Simulation summary

c-Si, substitutional Au (Au_{Si}), charge +1, spin 1, about Cs symmetry, nucleus: Si with 4 Si at 2.34 to 2.37 Å, 3.92 Å from the atom with the most spin
functional: PBEsol on HSE06 geometries
remark: the ground state is unsure; the isotropic part lacks core polarization
isotropic hyperfine constant a(²⁹Si): -5.22 MHz
²⁹Si anisotropic hyperfine parameter b (with A∥ = a + 2b): -1.86 MHz